At the r2SCAN+rVV10 level, orthorhombic Ti4CoNi3 (space group Amm2) shows a calculated VBM–CBM gap of 0.00 eV. According to BEEF-vdW, the (110) surface of Ti2NiAu (space group P4mm) (8.9 Å film) has a calculated VBM–CBM gap of 0.00 eV. At the hybrid DFT (HSE06) level, monoclinic Tl4Cr2F2I3Cl3 (space group C2) shows a calculated VBM–CBM gap of 2.15 eV. At the HISS level, the (111) face of cubic Y6Al2O (space group Fm-3m) (21.8 Å film) shows a calculated VBM–CBM gap of 0.00 eV. According to GLLB-SC, monoclinic ordered Ba0.5Sr1.5HfSe4 (space group Pm) has a calculated VBM–CBM gap of 3.94 eV. At the hybrid DFT (HSE06) level, the (11-20) face of trigonal La2Pt3NiIn2 (space group P3m1) (4.6 Å film) shows a calculated VBM–CBM gap of 0.00 eV. At the PBEsol+DMFT level, the (100) surface of Fe4CoPdNi2 (space group I4mm) (3.6 Å film) shows a calculated VBM–CBM gap of 0.00 eV. According to r2SCAN+SOC, the (110) face of cubic ZrPtZnIn (space group F-43m) (9.3 Å film) has a calculated VBM–CBM gap of 0.00 eV. At the DFT (r2SCAN) level, the (010) face of monoclinic Sr4Ca3Au2 (space group C2/m) (8.3 Å film) shows a calculated VBM–CBM gap of 0.00 eV. According to hybrid DFT (HSE06), the (11-20) surface of Ti4AuInC2 (space group P-6m2) (4.6 Å film) has a calculated VBM–CBM gap of 0.00 eV. At the hybrid DFT (HSE06) level, the (101) face of tetragonal Cr2CoB2 (space group P4/mbm) (5.2 Å film) shows a calculated VBM–CBM gap of 0.00 eV. At the hybrid DFT (HSE06) level, cubic La3Sb (space group Pm-3m) shows a calculated VBM–CBM gap of 0.00 eV.